Calculations on orthorhombic LaAuZn2Ge [Imm2] with PBEsol yield an electron-phonon resistivity at 300 K of 21.0 μΩ·cm.
With rigid-ion Morse (force field), we obtain for rhombohedral MgZrO3 [R3c] a volume per atom of 11.7 A^3/atom.
With r2SCAN+SOC, we obtain for rhombohedral RbAg2YCl6 [R-3] (remark: doubtful) a mh* (harmonic average over directions) of 3.909 m_0.
In experiments on ScCo2Sn (Fm-3m) at ambient pressure, the saturation moment per atom is 0.255 μB (at 4.2 or 5 K). Calculations on Heusler ScCo2Sn (at 5 GPa) with optB88-vdW+SOC yield a net spin moment of 0.26 μB/atom.
Calculations on hexagonal BaZn5 [P6/mmm] with PBEsol yield a ρph(300 K) in the ab plane of 19.11 μΩ·cm, a c-axis ρe-ph at 300 K of 157.3 μΩ·cm, an electron-phonon coupling constant λ of 0.842 and an electron MFP at 300 K of 5.617 nm.
Calculations on tetragonal AlNb4 [I4/m] (with the lattice vectors of AlW4) with r2SCAN yield a mean NN distance of 2.670 Å and a mean distance d_avg of the 14 nearest atoms from the Nb site of 2.911 Å.
Calculations on CeSnO4 [P4/mmm] (-4.5% biaxial strain in the (001) plane, other dimensions held) with rev-vdW-DF2 yield a calculated band gap of 0.79 eV.
With HISS, we obtain for rhombohedral Ge6SiC [R3m] a calculated band gap of 0.00 eV.